orthorhombic Ni2CoSi6 in Immm, orthorhombic, -3% [100] uniaxial strain by PBEsol -> density of electronic states g(E) within roughly 0.2 eV on either side of the Fermi level 0.143 states/eV per atom, ΔE vs. the undeformed cell 8.364 meV atom⁻¹, stress along the uniaxial loading direction (positive for tension) -7.048 GPa
B2 RuNb in Pm-3m, cubic, at the lattice parameters of HfRu by PBE -> density of electronic states g(E) within roughly 0.2 eV on either side of the Fermi level 1.634 states/eV per atom, average electron speed at the Fermi level 3.118 10⁵ m/s
AuBiSe2 in P3m1, on the lattice of AuBiS2 by PBE+D3(BJ) -> density of electronic states g(E) within roughly 0.2 eV on either side of the Fermi level 0.332 states/eV per atom
tetragonal Co2RhTa in P4/mmm, tetragonal by PBEsol -> density of electronic states g(E) within roughly 0.2 eV on either side of the Fermi level 0.849 states/eV per atom, average electron speed at the Fermi level 3.061 10⁵ m/s, shear modulus (VRH average) 153.1 GPa, aggregate Young's modulus Y (VRH) 388.1 GPa, C11 430.1 GPa, C12 219.9 GPa
orthorhombic FeSrOS in Pmmm, orthorhombic by PBE -> density of electronic states g(E) within roughly 0.2 eV on either side of the Fermi level 0.491 states/eV per atom, average electron speed at the Fermi level 3.159 10⁵ m/s, spin polarization around the Fermi energy -71.05 %, maximum local spin moment 2.926 Bohr magnetons
VWSi4 in Cmmm by r2SCAN -> density of electronic states g(E) within roughly 0.2 eV on either side of the Fermi level 0.304 states/eV per atom
trigonal Ga2BSb3 in P3m1, trigonal, under an applied pressure of 1.5 GPa by PBE -> density of electronic states g(E) within roughly 0.2 eV on either side of the Fermi level 0.048 states/eV per atom
hcp Hf by LAK -> density of electronic states g(E) within roughly 0.2 eV on either side of the Fermi level 0.602 states/eV per atom
CuSe in P4/nmm by r²SCAN+rVV10 -> density of electronic states g(E) within roughly 0.2 eV on either side of the Fermi level 0.684 states/eV per atom, average electron speed at the Fermi level 4.644 10⁵ m/s
CsCl-type CuSc by PBEsol -> density of electronic states g(E) within roughly 0.2 eV on either side of the Fermi level 0.663 states/eV per atom, average electron speed at the Fermi level 4.941 10⁵ m/s, Tm 1414 K; vs measured: melting point = 1399 K (B2)
hexagonal WSi2 in P6/mmm, hexagonal by LDA -> density of electronic states g(E) within roughly 0.2 eV on either side of the Fermi level 0.414 states/eV per atom
tetragonal Ni2KSe2 in I4/mmm, tetragonal, (001)-plane biaxial strain: +2.4%, cell clamped out of plane by LAK -> density of electronic states g(E) within roughly 0.2 eV on either side of the Fermi level 1.096 states/eV per atom
SbVAs2Cl2 in P-6m2 by PBE (remark: doubtful) -> density of electronic states g(E) within roughly 0.2 eV on either side of the Fermi level 0.312 states/eV per atom, spin polarization around the Fermi energy 23.22 %
monoclinic PdPt3Si4 in Pm, monoclinic by LDA -> density of electronic states g(E) within roughly 0.2 eV on either side of the Fermi level 0.232 states/eV per atom
rhombohedral PbSiGe2 in R3m, rhombohedral, at the lattice parameters of SnSiGe2 by LDA -> density of electronic states g(E) within roughly 0.2 eV on either side of the Fermi level 0.082 states/eV per atom
hexagonal RhTi in P-6m2, hexagonal by PBE -> density of electronic states g(E) within roughly 0.2 eV on either side of the Fermi level 1.453 states/eV per atom, average electron speed at the Fermi level 2.674 10⁵ m/s
hcp Ir in P6_3/mmc, hexagonal, (0001)-plane biaxial strain: +2%, cell clamped out of plane by r2SCAN -> density of electronic states g(E) within roughly 0.2 eV on either side of the Fermi level 1.269 states/eV per atom, ΔE vs. the undeformed cell 28.27 meV atom⁻¹, average of the two in-plane principal stresses (tension taken as positive) 15.08 GPa
monoclinic V2In2O3S3 in C2, monoclinic by PBE -> density of electronic states g(E) within roughly 0.2 eV on either side of the Fermi level 0.408 states/eV per atom, spin polarization around the Fermi energy 85.75 %, maximum local spin moment 1.373 Bohr magnetons
ZrVSiGe in Pmm2 by r2SCAN -> density of electronic states g(E) within roughly 0.2 eV on either side of the Fermi level 0.481 states/eV per atom
NiAs-type MoN, (0001)-plane biaxial strain: +1%, cell clamped out of plane by PBEsol -> density of electronic states g(E) within roughly 0.2 eV on either side of the Fermi level 0.465 states/eV per atom, average electron speed at the Fermi level 6.936 10⁵ m/s, ΔE vs. the undeformed cell 4.786 meV atom⁻¹, average of the two in-plane principal stresses (tension taken as positive) 7.953 GPa
NbTaPdSe6, 2D sheet, under an in-plane biaxial strain of +4.8% by LDA -> density of electronic states g(E) within roughly 0.2 eV on either side of the Fermi level 0.166 states/eV per atom, mean in-plane stress (σxx + σyy)/2 (negative in compression) 3.931 N/m
orthorhombic Zr4CN3 in Pmmm, orthorhombic, at the lattice parameters of Ti4CN3 by LDA -> density of electronic states g(E) within roughly 0.2 eV on either side of the Fermi level 0.249 states/eV per atom
Cu in Fm-3m by LDA -> density of electronic states g(E) within roughly 0.2 eV on either side of the Fermi level 0.279 states/eV per atom, average electron speed at the Fermi level 11.50 10⁵ m/s, shear modulus (VRH average) 71.43 GPa, aggregate Young's modulus Y (VRH) 191.6 GPa, C11 248.3 GPa, C12 177.9 GPa; vs measured: shear modulus = 46 GPa (fcc), Young's modulus = 124 GPa (bulk), C11 = 168.4 GPa (fcc), C12 = 122.5 GPa (fcc, single crystal, 298 K)
Heusler FeCo2Ge in Fm-3m by PBE (remark: doubtful) -> density of electronic states g(E) within roughly 0.2 eV on either side of the Fermi level 0.803 states/eV per atom, spin polarization around the Fermi energy -52.50 %
orthorhombic TaWSi in Cmcm, orthorhombic by LDA -> density of electronic states g(E) within roughly 0.2 eV on either side of the Fermi level 0.528 states/eV per atom
orthorhombic TiZr2C3 in Immm, orthorhombic by PBEsol -> density of electronic states g(E) within roughly 0.2 eV on either side of the Fermi level 0.156 states/eV per atom
monoclinic CuCoTi2 in P2_1/m, monoclinic by rev-vdW-DF2 -> density of electronic states g(E) within roughly 0.2 eV on either side of the Fermi level 1.008 states/eV per atom
cubic TaNbSrKO6 in F-43m, cubic by AM05 -> density of electronic states g(E) within roughly 0.2 eV on either side of the Fermi level 0.170 states/eV per atom
B33 NiZr in Cmcm, orthorhombic, under an applied pressure of 10 GPa by PW91 -> density of electronic states g(E) within roughly 0.2 eV on either side of the Fermi level 0.685 states/eV per atom, average electron speed at the Fermi level 3.174 10⁵ m/s
rhombohedral Pb4Fe3Ru in R3, rhombohedral by TPSS -> density of electronic states g(E) within roughly 0.2 eV on either side of the Fermi level 0.554 states/eV per atom, spin polarization around the Fermi energy -28.52 %, maximum local spin moment 2.496 Bohr magnetons
HfTi3Si4 in Pm, +1% uniaxial strain along [010] by revPBE -> density of electronic states g(E) within roughly 0.2 eV on either side of the Fermi level 0.306 states/eV per atom, ΔE vs. the undeformed cell 0.866 meV atom⁻¹, stress along the uniaxial loading direction (positive for tension) 1.857 GPa
tetragonal SrSbP in P4/nmm, tetragonal, (001) in-plane biaxial strain of +0.8% by LAK (remark: doubtful: the k-mesh, or the interpolation on it, may be too coarse) -> density of electronic states g(E) within roughly 0.2 eV on either side of the Fermi level 0.103 states/eV per atom